Computed values

Q: What does HSE06 hybrid DFT give for chlorine incorporated on the oxygen sublattice (site 1 of 8) in ordered TiTa0.5Nb0.5O4 (Cm) (1 in 32) (remark: doubtful: the cell isn't fully relaxed)?
A: The density of states within about 0.4 eV of the Fermi level is 0.123 states/eV per atom.

Q: What does MS-B86bl give for a (100)-oriented Co2Ga5La surface (Immm) (9.9 Å film)?
A: The density of states within about 0.2 eV of the Fermi level is 0.636 states/eV per atom.